* Si(001) 2×1 surface with the first layer replaced by Ge, without co-adsorbates, reaction PH* → P* + H* (decomposition of an adsorbed fragment; the group's H moves to a surface Ge atom that is bonded to its site) bridging neighbouring atoms of two dimers in one row (Ge and Ge), 2.36 nm² supercell: HSE06-D3(BJ)//r2SCAN+rVV10 (remark: not checked against measurements; the surface rearranged as it relaxed) reaction energy for forming the product at the most favourable site found -0.84 eV
* bare (100) face of TiN, reaction Ru(tmm)(CO)3 → RuC7H6O3* (in which its C bonds to the surface's N; Ru(tmm)(CO)3 = tricarbonyl(trimethylenemethane)ruthenium), surface cell area 1.16 nm²: RPBE//r2SCAN+rVV10 (remark: not checked against measurements) final-state energy with products adsorbed, relative to reactants at infinite separation 0.86 eV
* Si(111) with a monolayer of H (one on each outermost Si atom), etch step (*Si)3Si• + ClF3(g) → (*Si)3SiF + ClF2(g) (the dangling bond taking F from ClF3), cell area 1.15 nm²: HSE06-D3(BJ)//r2SCAN+rVV10 with a CCSD(T) cluster correction (remark: not checked against measurements; other bonds change too) ΣE(isolated products) − ΣE(isolated reactants) -3.81 eV, final-state energy relative to the separated reactants (products still adsorbed) -3.43 eV
* transfer of one chlorine atom from adsorbed MoNCl2 to the Mo/N-terminated β-Mo2N(001) surface to leave adsorbed MoNCl: RPBE//rev-vdW-DF2 (remark: this method puts whole depositions too far uphill) reaction energy relative to isolated adsorbed species, without coadsorbate interactions -0.14 eV
* CCCCHO* + O* -> CCCCO* + OH* on Ru (10-11): r2SCAN+rVV10//rev-vdW-DF2 (remark: not checked against measurements) reaction energy relative to isolated adsorbed species, without coadsorbate interactions 0.72 eV
* dissociation of adsorbed Co(CH3NC(CH3)NCH2) into Co* and CH3NC(CH3)NCH2* on Co(0001): r2SCAN+rVV10//rev-vdW-DF2 (remark: this method puts whole depositions too far uphill) reaction energy relative to isolated adsorbed species, without coadsorbate interactions 0.47 eV
* decomposition of the BF adsorbate to B and F adatoms on rhodium (211): rev-vdW-DF2 (remark: not checked against measurements) reaction energy relative to isolated adsorbed species, without coadsorbate interactions 0.82 eV
* m-HfO2(-111) fluorinated to 18.3 F per nm², ligand transfer F* + SiCl3(CH3) → Cl* + SiFCl2(CH3), which hands Cl to a top Hf atom (originally bonded to 5 F and 3 O), 1.31 nm² supercell: HSE06-D3(BJ)//r2SCAN+rVV10 (remark: not checked against measurements; the product has a lower form; the starting site has a lower form; the surface is metastable, as it has a lower form) energy change of reaction, separated reactants to products after desorption 0.72 eV, product desorption energy 1.07 eV